Simulation summary

When CuCoMnF6 [P1] is calculated with r2SCAN+U, the net magnetic moment μ is 0.44 Bohr magnetons per atom.
When Ca4Ni3C5 [C2/m] is calculated with r2SCAN meta-GGA, the net magnetic moment μ is 0.00 Bohr magnetons per atom.
When U3Ir4Ge4 [Immm] is calculated with r2SCAN meta-GGA, the formation enthalpy is -0.68 eV atom⁻¹.
When Ba2AuBi [Fm-3m] is calculated with HSE06 hybrid DFT, the calculated VBM–CBM gap is 0.77 eV.